monoclinic BaMnBr6 (C2/c) | r²SCAN+U+rVV10 | formation energy -1.35 eV per atom
triclinic C13H4F5N (P-1) | r²SCAN+rVV10 | formation energy -0.39 eV per atom
orthorhombic Cu3Zn2Ga (Cmmm) | r2SCAN | formation energy -0.10 eV per atom
trigonal Ag4ZnAl7 (P-3m1) | r2SCAN | formation energy -0.01 eV per atom
orthorhombic Ba2CuTaS5 (Cmc2_1) | r2SCAN | formation energy -1.55 eV per atom
triclinic WRh3Pt (P-1) | r2SCAN | formation energy -0.18 eV per atom
cubic Mn2AuS4 (Fd-3m) | r2SCAN | formation energy -0.65 eV per atom
Na2MgCdF6 (P21/c) | r2SCAN | formation energy -3.08 eV per atom